[harmonic transition-state theory on RPBE//rev-vdW-DF2] reaction SiH3CH3* → CH3* + SiH3* on Si-terminated PtSi(011) (axes b < a < c) precovered with 17.7 Pt per nm², 1.58 nm² of surface per periodic cell (remark: a bond is so stretched that an adsorbate may be little more than its pieces; only an estimate, as no saddle converged): log10 of the backward rate constant in s⁻¹ (300 °C, per site at unit coverages) = -5.6
[harmonic transition-state theory on r²SCAN+rVV10//rev-vdW-DF2] reaction Rh(CH2CHCHCH)(Cp)* → Rh(Cp)* + CH2CHCHCH* on Rh(100) (remark: the same calculation in rev-vdW-DF2 missed its lab check on barriers; the barrier may be too low, as DFT didn't follow the whole path): log10 of the backward rate constant in s⁻¹ (300 °C, per site at unit coverages) = 4.2
[harmonic transition-state theory on rev-vdW-DF2] SiBr₂I₂* dissociation to SiBr₂I* and I* on C54-phase TiSi₂(131) with mixed Si/Ti termination (indexed with a < b < c) (remark: this method missed its lab check on barriers; it probably has a faster way to split; a reactant or product has no intact minimum; further bonds break past the saddle): log10 of the backward rate constant in s⁻¹ (300 °C, per site at unit coverages) = 0.8
[harmonic transition-state theory on r²SCAN+rVV10//rev-vdW-DF2] dissociation step *SiH₃SiH₂SiH₂ → *SiH₃SiH₂ + *SiH₂ on the (0001) facet of Ti₅Si₃ terminated by both Si and Ti (remark: the same calculation in rev-vdW-DF2 missed its lab check on barriers; run without spin, with rev-vdW-DF2's change with spin added; the program warned about an electronic state; only an estimate, as no saddle converged): log10 of the backward rate constant in s⁻¹ (300 °C, per site at unit coverages) = -1.0
[harmonic transition-state theory on optB88-vdW//rev-vdW-DF2] the reaction Ru(Cp)* + O* → Ru(cyclo[CCHCHCHCH])* + OH* on Ru(0001) (remark: the same calculation in rev-vdW-DF2 missed its lab check on barriers; an adsorbate's ring lies on the surface, and has nearly left its metal): log10 of the backward rate constant in s⁻¹ (300 °C, per site at unit coverages) = 2.9
[harmonic transition-state theory on r²SCAN+rVV10//rev-vdW-DF2] the reaction Cu(cyclo[CCHCHCHCH])* → Cu* + cyclo[CCHCHCHCH]* on Cu(111) (remark: the same calculation in rev-vdW-DF2 missed its lab check on barriers): log10 of the backward rate constant in s⁻¹ (300 °C, per site at unit coverages) = 12.2
[harmonic transition-state theory on rev-vdW-DF2] Si₃H₈* → SiH₃SiH₂SiH₂* + H* on Co/Si-terminated CoSi(100) with 2.6 acac per nm², 1.56 nm² cell, acac: acetylacetonate (remark: this method missed its lab check on clean surfaces' barriers): log10 of the backward rate constant in s⁻¹ (300 °C, per site at unit coverages) = 8.8, log10 of the reaction probability per collision from the gas (300 °C, if the layer doesn't block it) = 0.0
[harmonic transition-state theory on RPBE//rev-vdW-DF2] the reaction MoF3* → MoF2* + F* on Si-terminated hexagonal MoSi2(10-11) (remark: the saddle has no imaginary mode on a rigid slab; the path may not begin at the reactant's pose): log10 of the backward rate constant in s⁻¹ (300 °C, per site at unit coverages) = 7.5
[harmonic transition-state theory on RPBE//rev-vdW-DF2] AlCl₃* → AlCl₂* + Cl* on Ir(111) precovered with 4.8 AlCl/nm², 1.03 nm² of surface per periodic cell: log10 of the backward rate constant in s⁻¹ (300 °C, per site at unit coverages) = 9.7, log10 of the reaction probability per collision from the gas (300 °C, if the layer doesn't block it) = -2.6
[harmonic transition-state theory on r²SCAN+rVV10//rev-vdW-DF2] the reaction Si2H6* + Cl* → SiH3SiH2* + HCl* on Ni/Si-terminated NiSi(111) precovered with 6.9 Cl per nm², 1.16 nm² cell (remark: the same calculation in rev-vdW-DF2 missed its lab check on clean surfaces' barriers; the surface itself rearranges): log10 of the backward rate constant in s⁻¹ (300 °C, per site at unit coverages) = 4.0
[harmonic transition-state theory on RPBE//rev-vdW-DF2] CH₃CH₂OH* → CH₂CH₂OH* + H* on EtCp-precovered Mo(110) (2.3 EtCp/nm²), 1.75 nm² of surface per periodic cell: log10 of the backward rate constant in s⁻¹ (300 °C, per site at unit coverages) = 8.9, log10 of the reaction probability per collision from the gas (300 °C, if the layer doesn't block it) = -19.6
[harmonic transition-state theory on r²SCAN+rVV10//rev-vdW-DF2] reaction AlH(CH3)2* → AlH(CH3)* + CH3* on Al/Ni-terminated NiAl(110) precovered with 2.4 dmap per nm², 1.64 nm² cell, dmap: 1-dimethylamino-2-propoxide (remark: the same calculation in rev-vdW-DF2 missed its lab check on clean surfaces' barriers; the layer rearranges into a lower form than its reference; the layer has a lower arrangement that the search missed): log10 of the backward rate constant in s⁻¹ (300 °C, per site at unit coverages) = 2.6
[harmonic transition-state theory on RPBE//rev-vdW-DF2] splitting of adsorbed SiH₂Cl₂ into adsorbed SiH₂Cl and one chlorine adatom on Si-terminated NbSi₂(101̄2) with silicon predeposited at an areal density of 13.7 atoms/nm², 1.53 nm² of surface per periodic cell (remark: the surface itself rearranges; the layer has a lower arrangement that the search missed): log10 of the backward rate constant in s⁻¹ (300 °C, per site at unit coverages) = -4.6
[harmonic transition-state theory on RPBE//rev-vdW-DF2] Si₃H₈* → SiH₃SiH₂SiH₂* + H* on the Ni-terminated (100) surface of δ-Ni₂Si (b < a < c setting) with 2.9 PF₃/nm² preadsorbed, 1.05 nm² of surface per periodic cell (remark: the layer rearranges into a higher form than its reference, and a lower one may exist; an adsorbate has partly split): log10 of the backward rate constant in s⁻¹ (300 °C, per site at unit coverages) = 11.0
[harmonic transition-state theory on optB88-vdW//rev-vdW-DF2] surface reaction Mo(NH₃)I₂(ads) → MoI₂(ads) + NH₃(ads) on Mo/N-terminated β-Mo₂N(001) (remark: the same calculation in rev-vdW-DF2 missed its lab check on barriers; the program warned about an electronic state; the barrier may be far too high, as the path may not begin at the reactant's lowest pose): log10 of the backward rate constant in s⁻¹ (300 °C, per site at unit coverages) = 5.9
[harmonic transition-state theory on RPBE//rev-vdW-DF2] the reaction CoH(PF3)4* → Co(PF3)4* + H* on Co(0001) (remark: it probably has a faster way to split): log10 of the backward rate constant in s⁻¹ (300 °C, per site at unit coverages) = 13.1, log10 of the reaction probability per collision from the gas (300 °C) = -16.5
[harmonic transition-state theory on optB88-vdW//rev-vdW-DF2] the reaction AlH(CH3)2* → AlH(CH3)* + CH3* on Al/Ir-terminated IrAl(110) precovered with 9.8 F per nm², 1.02 nm² cell (remark: the same calculation in rev-vdW-DF2 missed its lab check on clean surfaces' barriers; the surface itself rearranges; the layer rearranges into a higher form than its reference, and a lower one may exist; an adsorbed state may be short-lived; the layer has a lower arrangement that the search missed; the saddle has no imaginary mode on a rigid slab; the search may have missed a lower arrangement of the layer; may include a further rebuilding of the surface): log10 of the backward rate constant in s⁻¹ (300 °C, per site at unit coverages) = 6.7
[harmonic transition-state theory on optB88-vdW//rev-vdW-DF2] H transfer to the surface (Si₃H₈* → SiH₃SiH₂SiH₂* + H*) on the Si-terminated Mo₃Si(110) slab with a preadsorbed F layer of 14.8 atoms nm⁻², 1.35 nm² of surface per periodic cell (remark: the same calculation in rev-vdW-DF2 missed its lab check on clean surfaces' barriers; the surface itself rearranges; the layer rearranges into a lower form than its reference; the layer has a lower arrangement that the search missed; counts from the reactant's rearranged layer; the top may be too high, as its layer is in a higher form than the reactant's; may include a further rebuilding of the surface): log10 of the backward rate constant in s⁻¹ (300 °C, per site at unit coverages) = 5.1
[harmonic transition-state theory on r²SCAN+rVV10//rev-vdW-DF2] reaction Cu(hfac)2* → Cu(hfac)* + hfac* on Al/Cu-terminated θ-CuAl2(101), hfac: hexafluoroacetylacetonate (remark: the same calculation in rev-vdW-DF2 missed its lab check on barriers; the surface itself rearranges; the program warned about an electronic state; it probably has a faster way to split; no saddle was found on the path; further bonds break past the saddle): log10 of the backward rate constant in s⁻¹ (300 °C, per site at unit coverages) = 0.3
[harmonic transition-state theory on optB88-vdW//rev-vdW-DF2] Cl loss from SiCl₃N(C(CH₃)(NCH₃))(CH₃)* to give SiCl₂N(C(CH₃)(NCH₃))(CH₃)* + Cl* on the Co/Si-terminated (110) facet of CoSi₂ (remark: the same calculation in rev-vdW-DF2 missed its lab check on barriers; the saddle is mainly another motion than the bond's breaking): log10 of the backward rate constant in s⁻¹ (300 °C, per site at unit coverages) = -2.6, log10 of the reaction probability per collision from the gas (300 °C) = -4.6
[harmonic transition-state theory on optB88-vdW//rev-vdW-DF2] the reaction WF6* + Zn* → WF5* + ZnF* on W(110) (remark: the same calculation in rev-vdW-DF2 missed its lab check on barriers; only an estimate, as no saddle converged; further bonds break past the saddle): log10 of the backward rate constant in s⁻¹ (300 °C, per site at unit coverages) = -2.7
[harmonic transition-state theory on optB88-vdW//rev-vdW-DF2] *Al(C₂H₅)₃ + *RuF₅ → *Al(C₂H₅)₃F + *RuF₄ on the mixed Al/Ru-terminated RuAl(110) surface (remark: the same calculation in rev-vdW-DF2 missed its lab check on barriers; a bond is so stretched that an adsorbate may be little more than its pieces; further bonds break past the saddle): log10 of the backward rate constant in s⁻¹ (300 °C, per site at unit coverages) = -3.0
[harmonic transition-state theory on RPBE//rev-vdW-DF2] reaction TaCp(CO)3* → TaCp(CO)2* + CO* on N-terminated ε-TaN(10-11) (remark: a pose with a barely broken bond is lower; the saddle has no imaginary mode on a rigid slab; an earlier saddle may be higher): log10 of the backward rate constant in s⁻¹ (300 °C, per site at unit coverages) = 7.3
[harmonic transition-state theory on rev-vdW-DF2] the reaction N2* → 2 N* on Si-terminated tetragonal WSi2(112) precovered with 14.5 Si per nm², 1.24 nm² cell (remark: this method missed its lab check on clean surfaces' barriers; the barrier may be far too high, as the path may not begin at the reactant's lowest pose; the search may have missed a lower arrangement of the layer): log10 of the backward rate constant in s⁻¹ (300 °C, per site at unit coverages) = -22.8, log10 of the reaction probability per collision from the gas (300 °C) = -9.8